According to BLYP+U, tetragonal Ca1 Co1 O2 (P4/mmm, #123) has a density of states at the Fermi level of 0.293 states/eV per atom, a mean Fermi velocity of 4.077 10⁵ m/s, a spin polarisation near the Fermi level of -64.21 % and a largest spin moment on one atom of 2.385 μB.